Simulation summary

We ran r²SCAN+rVV10 with HSE06 band edges on HfSiO<sub>4</sub>(100)/Zn<sub>2</sub>SnO<sub>4</sub>(001) [spinel (100)] and found that its VBM of the film relative to the substrate is -2.00 eV and its CBM of the film relative to the substrate is 2.47 eV. When Sb<sub>2</sub>TeSe<sub>2</sub>(0001)/tetragonal ZrO<sub>2</sub>(101) is calculated with r²SCAN+rVV10 with HSE06 band edges, the VBM of the film relative to the substrate is 3.16 eV and the CBM of the film relative to the substrate is -2.03 eV. When R-3m Ba2PCl(0001) on I-42d CuAlS2(103) is calculated with r²SCAN+rVV10 with HSE06 band edges, the VBM of the film relative to the substrate is 1.40 eV and the CBM of the film relative to the substrate is 0.0753 eV. We ran r²SCAN+rVV10 with HSE06 band edges on SrO(100)/Bi<sub>4</sub>Ge<sub>3</sub>O<sub>12</sub>(100) and found that its VBM of the film relative to the substrate is 1.06 eV and its CBM of the film relative to the substrate is 1.26 eV. When TiO<sub>2</sub>(101) (I4<sub>1</sub>/amd)/UN<sub>2</sub>(110) is calculated with r²SCAN+rVV10 with HSE06 band edges, the VBM of the film relative to the substrate is -1.94 eV and the CBM of the film relative to the substrate is 0.307 eV. When Pnma Ca2Ge(011) on F-43m TiPtSn(110) is calculated with r²SCAN+rVV10 with HSE06 band edges, the VBM of the film relative to the substrate is 0.296 eV and the CBM of the film relative to the substrate is -0.215 eV. We ran r²SCAN+rVV10 with HSE06 band edges on P-4m2 InGaP2(100) [zincblende (110)] on Pnma YScO3(001) and found that its VBM of the film relative to the substrate is 2.38 eV and its CBM of the film relative to the substrate is -2.14 eV. We ran r²SCAN+rVV10 with HSE06 band edges on Pnma LaScO3(001) on Fd-3m Si(100), fit 2 and found that its VBM of the film relative to the substrate is -3.84 eV and its CBM of the film relative to the substrate is 0.879 eV. As measured, the interface of Si with LaScO3 (amorphous) has a valence band offset of 2.5 eV (Si's edge is the higher, film, internal photoemission and photoconductivity) and a conduction band offset of 2 eV (LaScO3's edge is the higher, film, internal photoemission and photoconductivity). We ran r²SCAN+rVV10 with HSE06 band edges on P-3m1 Ge2Sb2Te5(0001) on Immm K2PtS2(001) and found that its VBM of the film relative to the substrate is 0.192 eV and its CBM of the film relative to the substrate is -1.88 eV. When PbTe(110)/tetragonal PbTiO<sub>3</sub>(100) is calculated with r²SCAN+rVV10 with HSE06 band edges, the VBM of the film relative to the substrate is 1.82 eV and the CBM of the film relative to the substrate is -0.647 eV. When CdF<sub>2</sub>(111)/MgTe(10-10) is calculated with r²SCAN+rVV10 with HSE06 band edges, the VBM of the film relative to the substrate is -3.84 eV and the CBM of the film relative to the substrate is -1.73 eV. We ran r²SCAN+rVV10 with HSE06 band edges on I4/mmm Ba2ZnN2(001) on Pnma SrHfO3(010) and found that its VBM of the film relative to the substrate is 1.96 eV and its CBM of the film relative to the substrate is -2.59 eV. We ran r²SCAN+rVV10 with HSE06 band edges on MgTiO<sub>3</sub>(01-12)/OsAs<sub>2</sub>(010) and found that its VBM of the film relative to the substrate is -2.74 eV and its CBM of the film relative to the substrate is 1.27 eV. When CdF<sub>2</sub>(111)/AgAlS<sub>2</sub>(110) is calculated with r²SCAN+rVV10 with HSE06 band edges, the VBM of the film relative to the substrate is -3.51 eV and the CBM of the film relative to the substrate is -1.47 eV. We ran r²SCAN+rVV10 with HSE06 band edges on KAlF<sub>4</sub>(001)/TaON(100) and found that its VBM of the film relative to the substrate is -0.851 eV and its CBM of the film relative to the substrate is 5.77 eV. When PbS(100)/FeAs<sub>2</sub>(101) is calculated with r²SCAN+rVV10 with HSE06 band edges, the VBM of the film relative to the substrate is 0.0401 eV and the CBM of the film relative to the substrate is -0.840 eV. When cubic GeTe(110)/LaScO<sub>3</sub>(001) is calculated with r²SCAN+rVV10 with HSE06 band edges, the VBM of the film relative to the substrate is 3.58 eV and the CBM of the film relative to the substrate is -1.98 eV. We ran r²SCAN+rVV10 with HSE06 band edges on GeS(001)/HfO<sub>2</sub>(010) (Pbca) and found that its VBM of the film relative to the substrate is 3.27 eV and its CBM of the film relative to the substrate is -1.05 eV. When Ag<sub>5</sub>SbS<sub>4</sub>(010)/Sb<sub>2</sub>Te<sub>3</sub>(0001), lattice match 2 is calculated with r²SCAN+rVV10 with HSE06 band edges, the VBM of the film relative to the substrate is -1.30 eV and the CBM of the film relative to the substrate is -0.0350 eV. We ran r²SCAN+rVV10 with HSE06 band edges on R-3m AgScO2(01-12) on Pmc21 ScAlN2(010) [wurtzite (10-10)] and found that its VBM of the film relative to the substrate is -0.788 eV and its CBM of the film relative to the substrate is -1.48 eV. When TiS<sub>2</sub>(0001)/B<sub>6</sub>O(10-11) is calculated with r²SCAN+rVV10 with HSE06 band edges, the VBM of the film relative to the substrate is 0.964 eV and the CBM of the film relative to the substrate is -1.23 eV. When YAlO<sub>3</sub>(001)/CuGaS<sub>2</sub>(110), lattice match 2 is calculated with r²SCAN+rVV10 with HSE06 band edges, the VBM of the film relative to the substrate is -2.69 eV and the CBM of the film relative to the substrate is 2.49 eV. When BAs(110)/trigonal SiO<sub>2</sub>(10-10), lattice match 3 is calculated with r²SCAN+rVV10 with HSE06 band edges, the VBM of the film relative to the substrate is 4.28 eV and the CBM of the film relative to the substrate is -1.83 eV. We ran r²SCAN+rVV10 with HSE06 band edges on NaLuS<sub>2</sub>(0001)/MgBr<sub>2</sub>(0001) and found that its VBM of the film relative to the substrate is 4.33 eV and its CBM of the film relative to the substrate is 2.11 eV.